{"compound": "clean (110) surface of In0.5Ga0.5As", "system": "recoil ejection of As from the surface, kick 25° from the outward normal at a random open azimuth to the As atom, which has 2 As-In and 1 As-Ga bonds to the surface and is outermost, 1.46 nm² cell at 0 K, one trajectory after a recoil of 7.719 eV", "method": "r2SCAN molecular dynamics", "E_kin,⊥ of the As atom at 13.31 fs [eV]": 5.61, "E_kin,⊥ of the As atom at 26.93 fs [eV]": 4.17, "E_kin,⊥ of the As atom at 46.17 fs [eV]": 2.54, "E_kin,⊥ of the As atom at 65.87 fs [eV]": 1.93, "E_kin,⊥ of the As atom at 91.4 fs [eV]": 1.37, "E_kin,⊥ of the As atom at 119.95 fs [eV]": 0.93}